According to DFT (r2SCAN), Fe6Al2B (space group Fm-3m) has a ρ_calc of 6.28 g/cc, a decomposition energy (negative if stable) of 151 meV atom⁻¹, an E_coh of 4.68 eV/atom and a DOS(E_F) of 0.80 per eV per atom.
According to r2SCAN+U, K3V3O8 (space group P-3m1) has a ρ_calc of 3.25 g/cc and a decomposition energy (negative if stable) of -18 meV atom⁻¹.
According to DFT (r2SCAN), Hf3GaN (space group Cmcm) has a ρ_calc of 12.60 g/cc, a decomposition energy (negative if stable) of -46 meV atom⁻¹, an E_coh of 6.47 eV/atom and a DOS(E_F) of 0.47 per eV per atom.
According to DFT (r2SCAN), Tb2TeS (space group R3m) has a ρ_calc of 7.90 g/cc, a decomposition energy (negative if stable) of -15 meV atom⁻¹ and a DOS(E_F) of 0.08 per eV per atom.
According to r2SCAN+rVV10, ZnAlSbTe (space group R3m) has a ρ_calc of 4.94 g/cc, a decomposition energy (negative if stable) of 9 meV atom⁻¹ and an E_coh of 3.04 eV/atom.
According to DFT (r2SCAN), CaBi2O5 (space group Pbca) has a ρ_calc of 7.27 g/cc, a decomposition energy (negative if stable) of 8 meV atom⁻¹ and an E_coh of 4.28 eV/atom.
At the DFT (r2SCAN) level, La4Ni3Ge (space group Amm2) shows a ρ_calc of 6.88 g/cc, a decomposition energy (negative if stable) of 62 meV atom⁻¹, an E_coh of 4.61 eV/atom and a DOS(E_F) of 0.88 per eV per atom.
According to DFT (r2SCAN), Ca2TeO5 (space group C2/c) has a ρ_calc of 4.50 g/cc, a decomposition energy (negative if stable) of 8 meV atom⁻¹ and an E_coh of 4.95 eV/atom.
At the DFT-PBEsol level, Fe5Co3 (space group Im-3m) shows a ρ_calc of 8.60 g/cc, a decomposition energy (negative if stable) of -1 meV atom⁻¹ and a DOS(E_F) of 0.41 per eV per atom.
According to DFT (r2SCAN), NbCoB2 (space group Pnma) (spin-paired calculation) has a ρ_calc of 7.59 g/cc, an E_coh of 6.49 eV/atom and a DOS(E_F) of 0.363 per eV per atom.
At the DFT (r2SCAN) level, Ba5Y2Al2ZrO13 (space group P63/mmc) shows a ρ_calc of 5.22 g/cc, a decomposition energy (negative if stable) of 15 meV atom⁻¹ and an E_coh of 6.36 eV/atom.
At the r2SCAN+rVV10 level, KSbO3 (space group R-3) shows a ρ_calc of 4.57 g/cc, a decomposition energy (negative if stable) of 12 meV atom⁻¹ and an E_coh of 4.29 eV/atom.
According to DFT (r2SCAN), CrZr2S4 (space group C2/m) has a ρ_calc of 4.45 g/cc, a decomposition energy (negative if stable) of 8 meV atom⁻¹, an E_coh of 5.39 eV/atom and a DOS(E_F) of 0.28 per eV per atom.
According to r2SCAN+U, olivine LiCoAsO4 has a ρ_calc of 4.45 g/cc and a decomposition energy (negative if stable) of 6 meV atom⁻¹.
According to DFT (r2SCAN), ordered Rb0.5Li0.5PO3 (space group Fdd2) has a ρ_calc of 2.89 g/cc, a decomposition energy (negative if stable) of -4 meV atom⁻¹ and an E_coh of 5.07 eV/atom.
At the DFT (r2SCAN) level, ZnAl2GeN4 (space group I-42m) shows a ρ_calc of 4.73 g/cc, a decomposition energy (negative if stable) of 9 meV atom⁻¹ and an E_coh of 4.93 eV/atom.